CsKTlSb (Amm2, orthorhombic) by r²SCAN+rVV10 → mean Bader basin volume V_Bader of Cs 44.2 Å³, mean Bader basin volume V_Bader of K 26.9 Å³, mean Bader basin volume V_Bader of Tl 46.1 Å³, mean Bader basin volume V_Bader of Sb 58.3 Å³